{"formula": "two-atom system of uncharged Te and Re in free space", "case": "lowest-energy state found, classical scattering from the repulsive branch, as a function of c.m. collision energy", "xc": "scalar-relativistic LDA", "remark": "not checked against measurements", "elastic momentum-transfer cross section Q_m at 100 eV [Å²]": 5.65, "elastic momentum-transfer cross section Q_m at 300 eV [Å²]": 3.70, "elastic momentum-transfer cross section Q_m at 1000 eV [Å²]": 2.13, "elastic momentum-transfer cross section Q_m at 3000 eV [Å²]": 1.20}
{"formula": "interstitial metal impurity, Na, in hydrogenated amorphous Si with 10 at.% H", "case": "net charge +1, mean of the cells", "xc": "r2SCAN", "remark": "not checked against measurements; a learned potential made the glass; a saddle is unconfirmed", "barrier to diffuse 10 Å from its lowest-energy site [eV]": 1.95}
{"formula": "Ti_3 cluster on a 1T-HfS2 monolayer", "case": "lowest-energy 3D or upright configuration", "xc": "r2SCAN+rVV10", "shortest intracluster Ti–Ti distance [angstrom]": 2.52, "min. distance to a surface sulfur atom [angstrom]": 2.32, "net Bader charge of the cluster [e]": 2.05, "total Hirshfeld spin moment of the cluster [μB]": 2.6, "cluster–support adhesion energy, E_adh (gas-phase cluster fixed in the adsorbed geometry as reference, positive for binding) [eV]": 6.18}
{"formula": "nitrogen substituting for oxygen in amorphous indium gallium zinc oxide (In:Ga:Zn = 3:2:1)", "case": "mean over sites, Fermi level at the conduction band minimum, against ½N2 and ½O2", "xc": "HSE06 (relaxed in HSE06)", "remark": "a learned potential made the glass; not checked against measurements, and a related check on crystals missed", "formation energy at charge +1 [eV]": 5.53, "formation energy at charge 0 [eV]": 4.67, "formation energy at charge -1 [eV]": 3.74}
{"formula": "monoclinic Hf0.5Zr0.5O2, space group P21/c, doped with calcium (9.38% of cation sites) and containing 4.69% compensating oxygen vacancies", "case": "fully relaxed, single Zr15Hf14Ca3O61 SQS", "xc": "PBEsol", "mean static dielectric constant at fixed strain": 18.7, "lowest eigenvalue of the clamped static dielectric tensor": 16.3, "intermediate principal value of the clamped static dielectric tensor": 19.2, "maximum principal value of the clamped static dielectric tensor (constant strain)": 20.5}
{"formula": "bare, unpassivated (100) TiN", "case": "Si atom (bonded to N and 3 C) of intact adsorbed trimethyl(pyrrolidino)silane, surface coverage 0.86 nm⁻²", "xc": "r2SCAN ΔSCF on r2SCAN+rVV10 geometries", "remark": "its lab check passed, but had no case like this; the hole is probably overscreened in this small cell", "Si 2p3/2 core-level binding energy relative to E_F (calibrated against one experimental peak) [eV]": 102.53}
{"formula": "wurtzite ZnO with Li on 4.17% of the cation sites and Y on 4.17% of the cation sites", "case": "stress-free, one quasi-random Zn44Li2Y2O48 cell, single domain", "xc": "r2SCAN+rVV10", "remark": "not checked against measurements", "piezoelectric tensor element e33 [C/m²]": 1.59, "piezoelectric tensor element e31 [C/m²]": -0.71, "piezoelectric tensor element e15 [C/m²]": -0.52, "e31,f [C/m²]": -1.66}
{"formula": "Cl-doped Σ3 (112)[1-10] symmetric tilt grain boundary of fcc Rh", "case": "on Rh sites, solute coverage 2.83 atoms/nm²", "xc": "LAK + Landauer transport", "remark": "the same calculation in r2SCAN missed its lab check on pure metals' clean boundaries; may not be converged", "solute contribution to the specific grain boundary resistance [fΩ m²]": 0.141, "resistance-area product [fΩ m²]": 0.488, "mean reflection coefficient for electrons [%]": 53.2, "conductance per area from the Landauer formula [×10¹⁵ S/m²]": 1.090}
{"formula": "SiH2OC(CH3)(CHC(CH3)(O)) adsorbed on the Co(0001) surface", "xc": "rev-vdW-DF2", "d_O–Si of the adsorbed species [angstrom]": 1.69, "longest intra-adsorbate Si-H bond length [angstrom]": 1.85}
{"formula": "self-trapped holes (a peroxide at charge +2) in amorphous In-Ga-Zn oxide (In:Ga:Zn = 1:3:2)", "case": "on atoms within a few Å of an O site at the top of the valence band, originally bonded to Ga at 1.84 Å, Ga at 1.86 Å, Zn at 1.97 Å, Fermi level at the conduction band minimum, against the perfect film", "xc": "DD-PBE0", "remark": "a learned potential made the glass; not checked against measurements, and a related check on crystals missed; a single hole may be bound too weakly; one site in one model", "formation energy at charge +1 [eV]": 2.74}
{"formula": "a free-standing (100) film of 6 cation layers cut from antipolar orthorhombic (Pbca) Hf0.5Zr0.5O2", "case": "indexed on a 10.0 × 5.2 × 5.1 Å cell, Hf and Zr in alternate planes, with 2 H2O taken up on each face per 27 Å² cell", "xc": "LDA on r2SCAN+rVV10 geometries", "remark": "the same calculation in r2SCAN+rVV10 missed its lab check", "specific surface energy (mean of both faces, relative to the crystal and free H2O at 0 K) [J m⁻²]": -0.44, "E_ads per H2O on the clean slab (negative if exothermic) [eV]": -2.061}
{"formula": "gas-phase dissociative ionization e⁻ + n-C4H10 → nPr⁺ (rearranged) + CH3 + 2 e⁻", "case": "parent molecule: butane", "xc": "ωB97M-V//ωB97X-D3(BJ)", "thermodynamic threshold energy at 0 K [eV]": 10.86}
{"formula": "baddeleyite (zirconium oxide)", "case": "H–vacancy defect pair (H_{i}–V_{O}), charge -2, spin 1/2, on the O site with 4 Zr at a mean 2.21 Å, about C1 symmetry, nucleus: Zr with 6 O at 2.11 to 2.29 Å, with the most spin", "xc": "PBEsol on HSE06 geometries", "remark": "hardly checked against measurements for such a metal; much of the isotropic part may be the PAW potential's error; the isotropic part is numerically unsure by about 3 MHz; the orbital term is left out, and may be large; the isotropic part lacks core polarization", "a_iso(⁹¹Zr) [MHz]": 20.7}
{"formula": "gas-phase ligand exchange Pt(MeCp)(CH3)3 + SiH2I2 → Pt(MeCp)(CH3)2I + SiH2ICH3", "xc": "PW6B95-D3(BJ)//ωB97X-D3(BJ)", "remark": "not checked against measurements", "enthalpy change of the reaction at 298 K [kJ mol⁻¹]": -49.0}
{"formula": "cubic Sc2O3", "sg": "Ia-3", "case": "Cu on Sc's site, on the 8a site with 6 O neighbours at a mean 2.12 Å", "xc": "DD-RSH-CAM", "remark": "a further charge may be stable; this method missed its lab check", "maximum stable charge state, q_max [e]": 2, "lowest stable charge state [e]": -2}
{"formula": "α-cristobalite SiO2(101) slab terminated by 4.9 single Si–OH groups per nm² of surface", "case": "etch step (*O)3Si(OCH3) + HCl(g) → (*O)3SiCl + CH3OH(g) (HCl replacing OCH3), A_cell = 1.63 nm²", "xc": "HSE06-D3(BJ)//r2SCAN+rVV10 with a CCSD(T) cluster correction", "remark": "r2SCAN+rVV10 missed its lab check on barriers", "activation barrier relative to the adsorbed reactants [eV]": 1.30, "transition-state energy minus the sum of the isolated reactant energies [eV]": 0.92, "reverse activation barrier with respect to the adsorbed final state [eV]": 0.91}